Calculated properties

Calculations on O vacancy in SrCaO2 (I41/amd) with HSE06 (remark: further charges may be stable) yield a (2+/+) level relative to the valence band maximum of 2.33 eV, a (2+/+) level's depth below the conduction band minimum of 2.69 eV, a (+/0) level relative to the valence band maximum of 3.89 eV and a (+/0) level's depth below the conduction band minimum of 1.13 eV.
With r2SCAN with HSE06 band edges, we obtain for Mg on Al's site in Ga2Al2As2O9 (Pbam) (remark: further charges may be stable) a (0/-) level relative to the valence band maximum of 1.18 eV and a (0/-) level's depth below the conduction band minimum of 3.81 eV.
Calculations on Al on Hf's site next to Mg on Hf's site in HfO2 (Pca21) with PBE0 (remark: the host may rearrange around Al_Hf–Mg_Hf(0); the host may rearrange around Mg_Hf(0)) yield an E_b for (Al_Hf-Mg_Hf)^{0} from Al_Hf^{0} + Mg_Hf^{0} (positive = bound) of 1.30 eV.
Calculations on S vacancy in Ag2CdSiSe2S2 (C2) with r2SCAN with HSE06 band edges yield a ZPL position for hole capture by a center of charge -1 of 1.51 eV, a structural relaxation energy after a defect of charge -1 captures a hole of 0.36 eV, a mean phonon energy of the q → q + 1 hole-capture transition with q = -1 of 20 meV, a classical energy barrier for hole capture by multiphonon emission at charge -1 of 0.91 eV, a photoluminescence peak energy for radiative recombination of a valence-band hole with the defect in charge state -1 of 1.15 eV and a spectral width of the emission at T = 300 K (h⁺ capture, initial q = -1) of 0.33 eV.
With r2SCAN with HSE06 band edges, we obtain for Si-site As (AsSi) in 15R-silicon carbide (Wyck. 3a, frac. coords. 0 0 0.27, most defect-favoring growth limit) an E_f(q = +1, E_F = E_VBM) of 0.10 eV and an E_f(q = 0, E_F = E_VBM) of 2.90 eV.
With r2SCAN with HSE06 band edges, we obtain for interstitial O in Nd(SO4)(OH) (P21/c) an unpaired-electron count n_unp at a net charge of +2 of 2, an unpaired-electron count n_unp at a net charge of +1 of 1, an unpaired-electron count n_unp at a net charge of 0 of 0.00, an unpaired-electron count n_unp at a net charge of -1 of 1 and an unpaired-electron count n_unp at a net charge of -2 of 0.00.
With r2SCAN with HSE06 band edges, we obtain for Al-site Fe (FeAl) in sapphire (aluminum oxide) a (2+/+) level relative to the valence band maximum of 1.19 eV, a (2+/+) level's depth below the conduction band minimum of 6.91 eV, a (+/0) level relative to the valence band maximum of 1.88 eV, a (+/0) level's depth below the conduction band minimum of 6.21 eV, a (0/-) level relative to the valence band maximum of 4.58 eV and a (0/-) level's depth below the conduction band minimum of 3.52 eV.
With r2SCAN, we obtain for the (001) facet of Zr-Ni-Ga-Bi compound Zr2Ni2GaBi (I-42d, #122) (Zr termination above GaBi and, on the other side, 2 Ni termination above Zr) an avg. surface energy γ_s of 1.92 J/m² and a mean direction-averaged surface stress (tensile positive) of 1.8 N/m.
Calculations on P-site Ge (GeP) in Sr5P8 (strontium phosphide) (C2/m, #12) (on the 4i (0.45, 0, 0.34) site) with r2SCAN+rVV10 with HSE06 band edges (remark: further charges may be stable) yield a (+/-) level relative to the valence band maximum of 0.24 eV and a (+/-) level's depth below the conduction band minimum of 1.63 eV.
With r2SCAN+U, we obtain for the (110) facet of barium cobalt vanadate (BaCo2V2O8) (I41/acd, #142) (half a plane of Ba2Co2 termination above 2 O) an avg. surface energy γ_s of 0.89 J/m², an E_SS − E_V (filled surface states) of 0.11 eV, an empty surface state depth below E_C of 0.18 eV and a mean direction-averaged surface stress (tensile positive) of -0.7 N/m.
Calculations on the (110) facet of BaPt2Si2 (barium platinum silicide) (C2/c, #15) (Ba termination above Si) with r2SCAN yield a directionally averaged tensile surface stress of 0.1 N/m.
Calculations on the O–O complex (OAs–OAs) in zinc-blende aluminum arsenide (F-43m, #216) with r2SCAN (remark: the host may rearrange around O_As–O_As(0)) yield a (2+/0) level relative to the valence band maximum of 0.39 eV.
Calculations on interstitial H in MgPSeS2 (C2/m) with r2SCAN+rVV10 with HSE06 band edges yield a (+/-) level relative to the valence band maximum of 1.83 eV and a (+/-) level's depth below the conduction band minimum of 1.62 eV.
Calculations on the (100) facet of SrCaTi2O6 (strontium calcium titanium oxide) (Pmc21, #26) (SrO termination above O, from the bulk band edges) with r2SCAN yield an ionization energy of 3.7 eV.
In experiments on CuYO2 (phase not stated), the optical gap is 3.5 eV. With r2SCAN, we obtain for 2H-CuYO2 (P63/mmc, #194) a theoretical band-gap energy of 3.0 eV.
With r2SCAN with HSE06 band edges, we obtain for H at an interstitial site (H_i) in SnHgCu2SeS3 (Cm, #8) (under the most favorable growth conditions for the defect) an E_f(q = +1, E_F = E_VBM) of 0.80 eV, an E_f(q = 0, E_F = E_VBM) of 1.42 eV and an E_f(q = -1, E_F = E_VBM) of 2.70 eV.
With HSE06, we obtain for Mg on Hf's site next to Sr on Hf's site in HfZrO4 (Pc) (an ordered alloy) (remark: the host may rearrange around Mg_Hf–Sr_Hf(+1); the host may rearrange around Mg_Hf(+1); a lower state of Mg_Hf(+1) may be missing) an E_b for (Mg_Hf-Sr_Hf)^{+} from Mg_Hf^{+} + Sr_Hf^{0} (positive = bound) of 1.35 eV.
Calculations on the (001) facet of LaRuSi2 (lanthanum ruthenium silicide) (P21/m, #11) (Si termination above La) with r2SCAN yield a surface energy per unit area of 1.3 J/m².
Calculations on Al on Ga's site next to Al on Ga's site in InGaZnO4 (P2/m) (an ordered alloy) with PBE0 yield an E_b for (Al_Ga-Al_Ga)^{0} from Al_Ga^{0} + Al_Ga^{0} (positive = bound) of -0.01 eV.
Calculations on Rb-site Ba (BaRb) in RbTi2Br9 (rubidium titanium bromide) (P2/c, #13) with HSE06 yield a (+/0) level relative to the valence band maximum of 1.89 eV and a (+/0) level's depth below the conduction band minimum of 0.80 eV.
With r2SCAN, we obtain for a neutral Cu vacancy (VCu) in copper zinc silicon sulfide (Cu2ZnSiS4) (Pmn21, #31) (copper-rich environment) a defect formation enthalpy ΔH_f of 0.5 eV.
Calculations on a dilute Bi impurity in D03 WTa3 with r2SCAN (remark: it replaces W; with a chemical potential of -0.21 eV for the replaced atom) yield a heat of solution ΔH_sol from the pure element of 0.99 eV.
Calculations on the (001) facet of double perovskite strontium nickel tungstate (I4/m, #87) (half a plane of Sr2O2 termination above NiWO4, from the bulk band edges) with HSE06 yield an electron affinity (EA) of 0.2 eV.
Calculations on the (100) facet of Yb2(C2O4)(HPO3)2·4H2O (P-1, #2) (OH (out of OH2) termination above H (out of OH2) and O, from the bulk band edges) with r2SCAN yield an ionization energy of 7.4 eV.
Calculations on the (101) facet of Y-Ni-Al compound YNiAl3 (Pnma, #62) (Al termination above Al and Y) with r2SCAN yield a directionally averaged tensile surface stress of 1.4 N/m.
Calculations on H at an interstitial site (H_i) in barium tungstate (BaWO4) (P21/c, #14) (under the most favorable growth conditions for the defect) with r2SCAN with HSE06 band edges yield an E_form (E_F at midgap) of 0.29 eV.
Calculations on Ce on Ta's site in B-Ta2O5 (C2/c) with r2SCAN with HSE06 band edges yield a (+/-) level relative to the valence band maximum of 0.90 eV, a (+/-) level's depth below the conduction band minimum of 3.79 eV, a (-/2-) level relative to the valence band maximum of 3.85 eV and a (-/2-) level's depth below the conduction band minimum of 0.84 eV.
With r2SCAN, we obtain for the (11-1) surface of PbBiO(AsO4) (C2/m) (ending in Pb over O) a surface energy per unit area of 0.3 J/m².
With r2SCAN+rVV10, we obtain for a random substitutional alloy of WTe0.727S1.273 (R3m, #160) a heat of mixing of 29.7 meV/atom, an interaction parameter Ω of 0.193 eV per shared site, a theoretical density of 8.15 g/cc and a relative volume deviation from Vegard's law of 4.1 %.
Calculations on Bi14O36Se5 (C2, #5) with r2SCAN yield a closest Se–O contact distance of 1.64 Å and a closest Bi–O contact distance of 2.09 Å.
With r2SCAN with HSE06 band edges, we obtain for In vacancy in InAl2P3 (Cc) (in the growth that favours it most) (remark: further charges may be stable) an E_form (E_F at midgap) of 3.41 eV.
Calculations on the (100) surface of TiTaMoGa (P4mm) (ending in half a plane of MoGa over TiTa) with r2SCAN yield a surface energy per unit area of 2.6 J/m².